DFT results

amorphous InGaZnO4 (cooled at 3 K/ps), O atom (of a hydroxyl; neighbours Ga at 1.88 Å (which has 4 O), Zn at 2.09 Å (4 O), Zn at 2.39 Å (4 O); H at 0.974 Å; 0.97 Å from the defect) at interstitial H (charge +1; as a hydroxyl; nearest metals Zn at 2.6 Å, Ga at 2.6 Å, Zn at 2.7 Å, In at 2.8 Å and In at 3.2 Å) by r²SCAN ΔSCF (remark: a learned potential made the glass; includes a lasting rearrangement of the glass; without the cell's charged background, about 0.2 eV higher per unit of positive charge) → core-level O 1s binding-energy shift (relative to its element's mean in the defect-free film) 1.59 eV
bare Mo(110) surface, O atom (in C8H10O2Ru; bonded to C, and to 2 Mo of the surface) of reacted tricarbonyl(2,3-dimethylbutadiene)ruthenium (split into C8H10O2Ru (on Mo) and CO (on Mo)), areal coverage of 0.89 per square nanometer by RPBE ΔSCF on r²SCAN+rVV10 geometries (remark: not checked against measurements; other products may be lower) → core-level O 1s binding-energy shift (relative to O bonded to C in gaseous Ru(dmbd)(CO)3, after adding the adsorbate-free surface's work function) -3.30 eV
hydroxylated monoclinic HfO2(-111), with 2.3 terminal OH and 2.3 bridging OH per nm², O atom (in C6H18HfN3O3; bonded to C, O and Hf) of the adsorbed product of the step O-Hf(NMe2)3* + O3 → O-Hf(NMe2)2(NMeCH2-OOOH)* (earlier: Hf(NMe2)4 binds at O-H and loses NMe2 as HNMe2), coverage 0.76 per nm² by HSE06 ΔSCF on r²SCAN+rVV10 geometries (remark: not checked against measurements; the product may have lower forms; less sure, as electrons probably drifted into a level that the hole pulls down) → core-level O 1s binding-energy shift (relative to O bonded to O in gaseous O3) -3.13 eV
α-Al2O3 (R-3c), Pt-on-Al substitution, charge -3, atom: O with 3 Al at 1.78 to 1.88 Å, 1 Pt at 1.96 Å and 1 O at 2.23 Å, 2.0 Å from the defect by PBEsol ΔSCF on r²SCAN geometries (remark: such values missed their lab check) → core-level O 1s binding-energy shift (relative to the perfect crystal) -1.54 eV